Computed values

Compound; Case; Method; Remark; Result
T-phase (P4mm) PbTiO₃ (001) layer between two grounded Al (001) contacts; 17 cation planes thick, ending in PbO, fcc Al strained to fit the film, abrupt single-domain model; r2SCAN+rVV10; not checked against measurements; "lower principal strain of the electrode to fit the film (positive if tensile) -2.6 %; higher principal strain of the electrode to fit the film (positive if tensile) -2.6 %"
6-atom Cu cluster on the bare GaAs(110) surface; lowest form found, unreacted with the surface; DFT (PBEsol); "the same calculation in r2SCAN+rVV10 missed its lab check; an atom lies within the surface; a larger cell may hold a lower, longer shape; rests on an intact structure that is metastable against reacting with the surface"; "binding energy per atom against isolated adatoms (positive if bound) 0.73 eV; energy per atom relative to the bulk metal 0.84 eV; binding energy per atom against free atoms (positive if bound) 3.23 eV; energy to split into adsorbed clusters of 4 and 2 atoms 0.43 eV; energy to split into adsorbed clusters of 3 and 3 atoms 1.12 eV"